## CdClHgP (space group C2/m)
r²SCAN+rVV10 results
magnetic moment: 0.00 μB per atom

## Ti2Re (space group P-3m1)
GGA-PBE results
magnetic moment: 0.00 μB per atom

## AgGeBr3 (space group R3c)
r²SCAN+rVV10 results
magnetic moment: 0.00 μB per atom

## BaCl8Pb3 (space group Pm)
r²SCAN+rVV10 results
magnetic moment: 0.00 μB per atom

## Ac2BrNi2 (space group P-6m2)
r²SCAN+rVV10 results
magnetic moment: 0.00 μB per atom

## Cu2CdGeS4 (space group P-42c)
r²SCAN results
magnetic moment: 0.00 μB per atom

## CdGaInSe4 (space group I-4)
r²SCAN results
magnetic moment: 0.00 μB per atom

## NaAu(SH)2 (space group C2)
r²SCAN results
magnetic moment: 0.00 μB per atom